{"formula": "rhombohedral ordered Ta0.625Nb0.375C", "sg": "No. 166", "xc": "PET-OMat-S (machine-learned potential)", "E_f [eV per atom]": -0.6}
{"formula": "tetragonal Ba4AgIn", "sg": "No. 123", "xc": "rev-vdW-DF2", "remark": "doubtful: it includes the strain energy of another functional's geometry", "E_f [eV per atom]": -0.3}
{"formula": "monoclinic ScTaO4 (scandium tantalate)", "sg": "No. 10", "case": "nanosheet, 1-layer slab", "xc": "MACE-MPA-0+D3(BJ) (machine-learned potential)", "E_f [eV per atom]": -3.1}
{"formula": "HfTaSe2Te2", "sg": "P2/m", "case": "sheet, 1 layer", "xc": "r2SCAN+rVV10+SOC", "remark": "doubtful: it includes the strain energy of another functional's geometry", "E_f [eV per atom]": -0.8}
{"formula": "monoclinic Au2Ag12In5", "sg": "No. 12", "xc": "r²SCAN", "E_f [eV per atom]": 0.0}
{"formula": "In2Si2O7", "sg": "Fd-3m", "xc": "r²SCAN", "E_f [eV per atom]": -2.4}
{"formula": "Rh3Cu3S8", "sg": "R-3m", "xc": "r2SCAN+D3(BJ)-ATM", "E_f [eV per atom]": -0.5}
{"formula": "monoclinic Ba2MgAgAl4", "sg": "No. 12", "xc": "BEEF-vdW", "E_f [eV per atom]": -0.1}
{"formula": "monoclinic AgSi2As3", "sg": "No. 9", "xc": "OFR2", "remark": "doubtful: it includes the strain energy of another functional's geometry", "E_f [eV per atom]": 0.0}
{"formula": "tetragonal YFeSi", "sg": "No. 129", "xc": "BEEF-vdW", "remark": "doubtful: it includes the strain energy of another functional's geometry", "E_f [eV per atom]": -0.6}
{"formula": "tetragonal ScTiNi2", "sg": "No. 123", "xc": "MACE-MPA-0 (machine-learned potential)", "E_f [eV per atom]": -0.4}
{"formula": "orthorhombic TaAlB", "sg": "No. 63", "xc": "r²SCAN", "E_f [eV per atom]": -0.6}
{"formula": "hexagonal VTaGe", "sg": "No. 189", "xc": "r²SCAN", "E_f [eV per atom]": -0.4}
{"formula": "Ru4NiPt3Al8", "sg": "I4/mmm", "xc": "SevenNet-l3i5 (machine-learned potential)", "E_f [eV per atom]": -0.9}
{"formula": "monoclinic Ca3LaInSnGe4", "sg": "No. 6", "xc": "MS2", "remark": "doubtful: it includes the strain energy of another functional's geometry", "E_f [eV per atom]": -0.7}
{"formula": "ZrNbFeCo3", "sg": "R3m", "xc": "PBEsol", "E_f [eV per atom]": -0.3}
{"formula": "rhombohedral Mn2Se3", "sg": "No. 148", "xc": "MACE-MPA-0 (machine-learned potential)", "E_f [eV per atom]": -0.5}
{"formula": "rhombohedral CaPdZnGa", "sg": "No. 160", "xc": "PBEsol", "E_f [eV per atom]": -0.5}
{"formula": "orthorhombic Cu12Ga3Ge", "sg": "No. 42", "xc": "r²SCAN", "E_f [eV per atom]": -0.1}
{"formula": "ScTlGeBr6", "sg": "P312", "xc": "HSE06", "E_f [eV per atom]": -1.3}
{"formula": "tetragonal RhAl4Ge", "sg": "No. 141", "xc": "MACE-MPA-0 (machine-learned potential)", "E_f [eV per atom]": -0.4}
{"formula": "tetragonal Sr4Au2N", "sg": "No. 139", "xc": "r²SCAN", "E_f [eV per atom]": -0.7}
{"formula": "trigonal MgCd3Se3Te", "sg": "No. 156", "xc": "PBEsol", "E_f [eV per atom]": -0.7}
{"formula": "cubic W3Ni2N", "sg": "No. 213", "xc": "HSE06", "E_f [eV per atom]": -0.1}
{"formula": "monoclinic Co4Ni", "sg": "No. 12", "xc": "MACE-MPA-0 (machine-learned potential)", "E_f [eV per atom]": 0.0}
{"formula": "tetragonal HfFeGe", "sg": "No. 139", "xc": "r2SCAN+rVV10", "remark": "doubtful: it includes the strain energy of another functional's geometry", "E_f [eV per atom]": -0.6}
{"formula": "orthorhombic Pd3Au5", "sg": "No. 65", "xc": "PBEsol", "E_f [eV per atom]": -0.1}
{"formula": "triclinic K2Sb2STeSe2", "sg": "No. 1", "xc": "mBEEF", "remark": "doubtful: it includes the strain energy of another functional's geometry", "E_f [eV per atom]": -0.8}
{"formula": "rhombohedral Sc4PtCu2Al", "sg": "No. 166", "xc": "HSE06", "remark": "doubtful: it includes the strain energy of another functional's geometry", "E_f [eV per atom]": -0.7}
{"formula": "orthorhombic Mg2Pd5Al", "sg": "No. 55", "xc": "vdW-DF2", "remark": "doubtful: it includes the strain energy of another functional's geometry", "E_f [eV per atom]": -0.7}
{"formula": "SC16 GaAs", "sg": "Pa-3", "xc": "MS2", "remark": "doubtful: it includes the strain energy of another functional's geometry", "E_f [eV per atom]": -0.2, "observed": "GaAs (F-43m): formation enthalpy -17 kcal/mol (298 K)"}
{"formula": "orthorhombic Mg2ZnSSe2", "sg": "No. 36", "xc": "PBEsol", "E_f [eV per atom]": -1.1}